Computed values

nickel monoaluminide (NiAl), (110)-oriented film, approx. thickness 14 Å, Mg instead of the outermost Al by DFT-PBE → work function 4.0 eV
orthorhombic ReMoNb2S8 in Pmm2, #25 by r2SCAN+D3(BJ) → lattice constant a 3.228 Å, lattice constant b 12.18 Å, lattice constant c 5.596 Å